r2SCAN+rVV10 predicts that BaSrCa$_{2}$S$_{4}$ (space group No. 74) has a conduction-band effective mass along c of 0.48 mₑ, an electron effective mass along the a axis of 0.48 mₑ and a b-axis electron effective mass of 0.49 mₑ.
r2SCAN+rVV10 gives C$_{4}$H$_{7}$N$_{3}$O$_{3}$ (space group No. 14) a b-axis electron effective mass of 5.8 mₑ, an electron effective mass at 3° from the c axis of 9.0 mₑ and a m$_{e}$* at 3° from the (100) plane normal of 13 mₑ.
r2SCAN+U predicts that Ba$_{7}$Ca$_{2}$Mn$_{5}$O$_{20}$ (space group No. 166) has a m$_{n}$* parallel to the (001) plane of 2.8 mₑ.
r2SCAN gives Li2TeS3 (space group P21/c) an electron effective mass along the a axis of 0.11 mₑ, a b-axis electron effective mass of 2.6 mₑ and a conduction-band effective mass along c of 2.8 mₑ.